{"formula": "Li2HOI (001) surface", "sg": "Pnma, orthorhombic", "case": "6.5 Å thin film", "xc": "r²SCAN", "ionization energy [eV]": 6.20}
{"formula": "LaSiGeTaO8 (100) surface", "sg": "I-4m2, tetragonal", "case": "10.4 Å thin film", "xc": "PBE", "ionization energy [eV]": 6.81}
{"formula": "ScInN2 (110) surface", "sg": "P4/mmm, tetragonal", "case": "11.4 Å thin film", "xc": "PBE", "ionization energy [eV]": 3.63}
{"formula": "Sr2ZrTiO6 (100) surface", "sg": "I4/m, tetragonal", "case": "5.6 Å thin film", "xc": "r2SCAN+D3(BJ)", "ionization energy [eV]": 5.65}
{"formula": "FeOCl", "sg": "Pmmn, orthorhombic", "case": "2D sheet, 1L nanosheet", "xc": "LDA+U", "remark": "not the ground state", "ionization energy [eV]": 7.24}
{"formula": "BaSrTiO4 (100) surface", "sg": "I4mm, tetragonal", "case": "9.8 Å thin film", "xc": "PBEsol", "ionization energy [eV]": 3.80}
{"formula": "SnGeSeTe", "sg": "Pm", "case": "sheet, 1 layer", "xc": "LDA", "remark": "doubtful", "ionization energy [eV]": 4.11}
{"formula": "Zn2PI (11-20) surface", "sg": "P3m1, trigonal", "case": "4.0 Å thin film", "xc": "HSE06@PBE", "ionization energy [eV]": 6.44}
{"formula": "ScCl3", "sg": "R-3, rhombohedral", "case": "2D sheet, thickness of 3 layers", "xc": "r2SCAN+D3(BJ)", "ionization energy [eV]": 8.47}
{"formula": "R-Nb2O5", "sg": "C2/m", "case": "(100) surface, 12.9 Å film", "experiment": "Nb2O5 (phase not stated): ionisation energy = 7.79 eV", "xc": "PBEsol", "ionization energy [eV]": 5.79}
{"formula": "ZnGeBr6", "sg": "R3, rhombohedral", "case": "2D sheet, 1L nanosheet", "xc": "LDA", "ionization energy [eV]": 7.11}
{"formula": "InAl2P3 (11-20) surface", "sg": "P3m1, trigonal", "case": "5.9 Å thin film", "xc": "HSE06@PBE", "ionization energy [eV]": 6.02}
{"formula": "MoSSe", "sg": "Cm, monoclinic", "case": "2D sheet, thickness of 5 layers", "xc": "HSE06@PBE", "remark": "doubtful", "ionization energy [eV]": 5.28}
{"formula": "2H-SnS2", "sg": "P-3m1", "case": "sheet, 3 layers", "experiment": "SnS2 (P-3m1): ionisation energy = 6.44 eV (single crystal, 300 K, slight surface contamination, possible band bending, XPS)", "xc": "PBE+D3(BJ)", "ionization energy [eV]": 6.68}
{"formula": "zinc-blende CuCl", "sg": "F-43m", "case": "(110) surface, 9.4 Å film", "xc": "HSE06", "ionization energy [eV]": 6.44}
{"formula": "monoclinic GaTe", "sg": "C2/m", "case": "sheet, 1 layer", "experiment": "GaTe (C2/m): ionisation energy = 4.95 eV", "xc": "LDA", "ionization energy [eV]": 5.04}